First-principles data

1. step in which adsorbed CH2CH and adsorbed O react to give adsorbed CH2C and adsorbed OH on Ir(100): optB88-vdW//rev-vdW-DF2 (remark: the same calculation in rev-vdW-DF2 missed its lab check) activation barrier from the separately adsorbed reactants 0.74 eV
2. adsorbed AlH(CH3) on the Al-terminated ZrAl3(110) slab in the D0₂₃ structure: r2SCAN+rVV10//rev-vdW-DF2 (remark: the same calculation in rev-vdW-DF2 missed its lab check) formation energy (against Al(s) and CH4(g)) -0.20 eV
3. Si on Hf's site near the interface of monoclinic HfO2(001) on amorphous SiO2, 5.8 Å into the monoclinic HfO2 from interface 1, at a site bonded to 7 O: DFT-HSE06 (remark: one site in one model; a metastable level; its depth differs with its charge; this method missed its lab check; includes rebonding) mass-weighted displacement ΔQ between the charge states (+1/0) 12.2 amu^½ Å
4. SiHI2 adsorbed on silicon-terminated NbSi2(10-12) after deposition of 13.7 at./nm² of silicon, A = 1.53 nm²: rev-vdW-DF2 (remark: the layer has a lower arrangement that the search missed) net Bader charge on the adsorbate -0.17 e, work function change on adsorption 0.14 eV, highest harmonic wavenumber of the adsorbate 2081 cm-1
5. single Zr adatom at a type-A step edge (square microfacet) of Ru(0001): DFT-PBEsol distance to the nearest Ru atom (at the step's foot) 2.58 Å, Bader charge (at the step's foot) 1.23 e, magnitude of its Hirshfeld spin moment (at the step's foot) 0.00 μB
6. o-Hf0.5Zr0.5O2(100) on a-SiO2, O atom (bonded to 1 N at 1.21 Å and 1 Zr at 2.35 Å with an angle of 82°; bonded to the added N; 0.6 Å into the amorphous SiO2 from the interface) at an O vacancy with added N (charge +3; spin moment 2 μB; 0.1 Å into the orthorhombic Hf0.5Zr0.5O2 from the interface) in a stack: DFT-HSE06 (remark: one small model of the interface; the alloy is an ordered stand-in; includes a wider rearrangement of the stack; atoms move off their sites) intrinsic-atomic-orbital (IAO) charge of O (ground state) -0.16 e
7. diamond (carbon), defect pair of an interstitial hydrogen atom and a vacancy, total spin moment of 0 μB in the +1 charge state and 1 μB in the 0 charge state: DFT-r2SCAN (remark: may be a broken-symmetry spin state; this method missed its lab check) transition level above valence band (+1/0) 0.22 eV, transition level below conduction band (+1/0) 4.14 eV
8. bare Rh(111), ordered monolayer of the carboxylic acid C12H25NO2 (R-COOH → RCOO* + ½ H2, R = 11-aminoundecyl), 4.6 molecules per nm², 2 per cell: rev-vdW-DF2 (remark: this kind of calculation missed its lab check) monolayer thickness (from the uncoated surface's top atom to the molecules', not counting H) 14.9 Å
9. clean Co(0001), O atom (in CO; bonded to C) of reacted COS (split into CO (on Co) and S (on Co)), adsorbate coverage of 1.19 per nm²: PBEsol ΔSCF on r2SCAN+rVV10 geometries (remark: not checked against measurements; other products may be lower) core-level O 1s binding-energy shift (relative to O bonded to C in gaseous COS, after adding the adsorbate-free surface's work function) -4.53 eV
10. TaSi2 in P6222, dissolved Cd, rich limits set by the pure elements or spontaneous vacancies, ignoring other compounds: PBEsol on r2SCAN geometries (remark: the same calculation in r2SCAN missed its lab check) equilibrium activation energy of diffusion by Si vacancies, from its most stable site (Ta-rich) 2.26 eV, equilibrium activation energy of diffusion by Si vacancies, from its most stable site (Si-rich) 3.13 eV
11. reaction Al(C2H5)2(EtCp)* → Al(C2H5)2* + (EtCp)* on Al-terminated NiAl(100): harmonic transition-state theory on r2SCAN+rVV10//rev-vdW-DF2 (remark: the same calculation in rev-vdW-DF2 missed its lab check on barriers) log10 of the backward rate constant in s⁻¹ (300 °C, per site at unit coverages) -0.2, log10 of the reaction probability per collision from the gas (300 °C) 0.0
12. the reaction NH3* + I* → NH2* + HI* on Si-terminated Mo5Si3(110): harmonic transition-state theory on rev-vdW-DF2 (remark: this method missed its lab check on barriers) log10 of the forward rate constant in s⁻¹ (200 °C, per site at unit coverages) -6.5, log10 of the forward rate constant in s⁻¹ (300 °C, per site at unit coverages) -3.1, log10 of the forward rate constant in s⁻¹ (400 °C, per site at unit coverages) -0.8, log10 of the backward rate constant in s⁻¹ (300 °C, per site at unit coverages) 6.5
13. O-vacancy defect near the interface between SiO2 and Ge(001), distance to interface 2 = 0.7 Å, in a-SiO2, nearest neighbors 1 × Ge, 1 × Si: TASK (remark: one site in one model; shallow levels aren't counted) stable charge across the gap of Ge 0.00 e
14. amorphous In-Ga-Zn oxide (In:Ga:Zn = 1:2:1), Ga atom (bonded to 5 O; to 4 O without the defect; 2.26 Å from the defect) at interstitial H (charge -1; as a hydroxyl; nearest metals Ga at 2.3 Å, Ga at 2.3 Å, Zn at 2.8 Å, Zn at 3.0 Å and In at 3.0 Å): LAK on r2SCAN geometries (remark: such values missed their lab check; a learned potential made the glass; metals trap two of the electrons, and in HSE06 such forms are almost never as stable as charge +1; includes a lasting rearrangement of the glass) quadrupole coupling C_Q of ⁷¹Ga -13.1 MHz
15. bare Re(0001), reaction N2H4 → NHNH2* + H* (dissociative adsorption), 1.05 nm² cell: r2SCAN+rVV10 H-N distance at the transition state (a bond that the reaction breaks) 1.45 Å, lower bound on the transition state's imaginary frequency 1326 cm-1
16. 4H-silicon carbide, defect pair of a titanium substitutional on silicon and a fluorine substitutional on carbon, 4H polytype, charge 0, spin 1/2, on the hexagonal site of Si and the quasi-cubic site of C, about Cs symmetry, nucleus: Si with 4 C at 1.88 to 1.90 Å, 5.21 Å from the atom with the most spin, mean of 2 alike: r2SCAN on HSE06 geometries net spin on the atom (in its Voronoi cell) 0.013 electrons
17. near-interface Si2O≡Si• center with added H in HfSiO4/Si(001), d = 0.6 Å into Si, interface 2: lower Si(001)/HfSiO4: DFT-HSE06 (remark: one site in one model; shallow levels aren't counted; a lower structure may be missing) stable charge across the gap of Si 0.00 e
18. TaN(0001) (θ phase), NH-terminated with every next-layer N site filled by NH, reaction N-TaCl4* + NH2 → N-TaCl3(NH2)* + Cl (ligand's substitution by a radical; following N-H* + TaCl5 → N-TaCl4* + HCl; the grafted Ta is bonded to one N of the surface), surface supercell of 0.89 nm²: r2SCAN+rVV10 (remark: not checked against measurements; its electronic state is in doubt) adsorption energy before reaction (negative if bound) -1.10 eV, reaction energy (from the separated reactants to the separated products) 0.45 eV, reaction energy (from the separated reactants to the adsorbed products, before desorption) -1.74 eV, desorption energy of the gaseous product 2.19 eV
19. amorphous HfO2 with 6.7 OH per nm², then modified (added HCl: 3.3 per nm²), recoil ejection of HfCl(OH2) from the surface, kick along the outward normal to the group fragment of 1 Hf, 1 Cl, 1 O and 2 H as a whole, which has 5 Hf-O bonds to the surface and whose Hf lies 2.37 Å below the highest atom, 1.19 nm² cell at 0 K, one trajectory after a recoil of 11.6 eV, the departing fragment being the kicked atoms with any ligands that hung on them, less any that have broken away: r2SCAN molecular dynamics (remark: may be off, as the trajectory didn't conserve energy well; a learned potential made the glass) magnetic moment within the departing fragment's atomic spheres (at 17.8 fs) 0.00 μB, magnetic moment within the departing fragment's atomic spheres (at 37.3 fs) 0.00 μB, magnetic moment within the departing fragment's atomic spheres (at 61.3 fs) 0.00 μB, magnetic moment within the departing fragment's atomic spheres (at 94.3 fs) 0.00 μB, magnetic moment within the departing fragment's atomic spheres (at 140.8 fs) 0.00 μB, magnetic moment within the departing fragment's atomic spheres (at 206.8 fs) 0.00 μB
20. a-InGaZnO4 (6.9 OH/nm²), band of the Ga-O stretch of OH bonded to Ga (one mode per cell) at the reacting site after the step O-H* + SiMe3(NMe2) → O-SiMe3* + HNMe2, simulation cell of 1.2 nm²: DFT-PBEsol (remark: not checked against measurements; one small patch, and a learned potential made the glass; the product may have lower forms; rough, from few k-points) infrared intensity (per cell, summed over both in-plane directions) 100 km/mol
21. reaction Si2Cl6* → 2 SiCl3* on Ni-terminated δ-Ni2Si(100) (axes b < a < c) precovered with 3.8 Cl per nm², A = 1.05 nm²: harmonic transition-state theory on rev-vdW-DF2 (remark: this method missed its lab check on clean surfaces' barriers; the layer rearranges into a higher form than its reference, and a lower one may exist; the barrier may be too high, as the path starts above the reactants' lowest state; the surface itself rearranges; only an estimate, as no saddle converged; may be too fast, as any rise to the separated fragments isn't counted) log10 of the forward rate constant in s⁻¹ (200 °C) 6.6, log10 of the forward rate constant in s⁻¹ (300 °C) 7.5, log10 of the forward rate constant in s⁻¹ (400 °C) 8.1
22. perovskite KTaO3 with 6 Nb for Ta in 8 formula units, one quasi-random cell, stress-free, space group Cm: DD-PBE0 on r2SCAN+rVV10 geometries (remark: not checked against measurements; one mode may be slightly unstable) calculated band gap 3.63 eV
23. Hf–N hydrolysis step in wet etching of surface-oxidized hafnium nitride by aqueous acid (H3O⁺ on the Hf(OH)3-NHHf(OH)3 cluster), 3 additional explicit water molecules, 1 M etchant, hydrolysis: LC-ωPBE-D3(BJ)/SMD//B3LYP-D4 (remark: this method missed its lab check; the vibrations don't confirm a saddle; includes the metal's uptake of water; the metal may hold too few waters; forms with a further bridge, which can be much lower, were left out) Gibbs energy of the transition state relative to the separated reactants (Hf-N breaks, 25 °C) -139.4 kJ/mol
24. amorphous oxide with a metal composition of In:Ga:Zn = 3:2:1, In atom (bonded to 5 O; to 6 O without the defect; 3.79 Å from the defect) at an O vacancy holding two H (charge 0; as two H on metals; the missing O was bonded to 2 In and 2 Ga; nearest metals Ga at 1.6 Å, Ga at 1.9 Å, In at 2.9 Å, In at 3.4 Å and In at 3.5 Å): DFT-r2SCAN (remark: not checked against measurements; a learned potential made the glass; includes a lasting rearrangement of the glass; with the core hole its sign may differ) initial-state In 1s binding-energy shift (relative to its element's mean in the defect-free film) 0.05 eV, initial-state In 1s binding-energy shift (relative to the same atom without the defect) 0.08 eV
25. rhombohedral lanthanum aluminum oxide, molybdenum substitutional on aluminum: r2SCAN with HSE06 band edges (remark: such peaks were too low in GaN) emission peak if radiative (hole capture at charge +1) 1.90 eV
26. clean Cu(111), O atom (bonded to C and Ti) of intact adsorbed Ti(OiPr)4, adsorbate coverage of 0.67 per nm²: r2SCAN ΔSCF on r2SCAN+rVV10 geometries (remark: not checked against measurements) initial-state part of the O 1s shift (relative to O bonded to C and Ti in gaseous Ti(OiPr)4, after adding the adsorbate-free surface's work function) 2.58 eV
27. clean Ta(110), surface Ta atom (bonded to 10 Ta, and to 2 C and O of the adsorbate; level with the adsorbate-free surface's top heavy atom) beside the adsorbed product of the step W(CO)5* → W(CO)4* + CO* (earlier: W(CO)6 dissociates at its bond to CO), adsorbate coverage of 0.81 per nm²: r2SCAN on r2SCAN+rVV10 geometries (remark: the product may have lower forms) Bader charge of Ta (ground state) 0.69 e, Bader charge of Ta (with the core hole, counting its charge) 0.00 e
28. Pd in Fm-3m, in shear on (111) along [-1-12], other stresses relaxed: DFT-r2SCAN (remark: a lower, probably false magnetic state was set aside; past the first instability in r2SCAN) strain energy (at 10.5% shear strain) 16.8 meV/atom, strain energy (at 14% shear strain) 30.3 meV/atom, strain energy (at 17.5% shear strain) 47.3 meV/atom, strain energy (at 21% shear strain) 66.8 meV/atom, strain energy (at 21.9% shear strain) 71.9 meV/atom, strain energy (at 22.8% shear strain) 77.0 meV/atom
29. hexagonal molybdenum monocarbide in P-6m2, No. 187, vacancy-mediated migration of nickel, on the C sublattice, in a pair with one C vacancy: DFT-r2SCAN Bader charge of Ni (in the lowest state) -0.49 e, magnetic moment of Ni (in the lowest state) 0 μB, relaxation volume (in the lowest state) 7.5 Å³, shortest Ni-Mo distance (in the lowest state) 2.29 Å, shortest Ni-C distance (in the lowest state) 2.82 Å
30. atomic Cl adsorbed on Al/Co-terminated CoAl(110) precovered with 13.2 Al per nm², 0.91 nm² cell: rev-vdW-DF2 (remark: the surface itself rearranges) shortest bond from adsorbate Cl to surface Al 2.38 Å
31. interstitial P at the Σ7 (321)[-111] symmetric tilt grain boundary in bcc W, GB coverage of one P atom per 0.38 nm², uniaxial strain along the GB normal at 0 K with no lateral strain, 60-site bicrystal supercell, shortest dimension 5.5 Å, 13 Å between GBs, zero strain at the solute-free bicrystal length, positive in tension: DFT-PBEsol (remark: not fully relaxed) normal stress (at 21% strain) 20.1 GPa, normal stress (at 24% strain) 18.1 GPa
32. clean Ge(001)-2×1, neutral S atom on Ge's site, 1.28 nm² cell: r2SCAN+rVV10 (remark: its electronic state is in doubt) mean length of the S atom's bonds to the host (in the fourth atomic layer (between the dimer rows)) 2.55 Å